Simulation summary

gaseous SiMe3(hfac)⁻, doublet, anion of: (hexafluoroacetylacetonato)trimethylsilane
functional: ωB97X-D3(BJ)
smallest C-Si-O angle: 74 degrees
largest C-Si-O angle: 175 degrees
O-Si-O angle: 69 degrees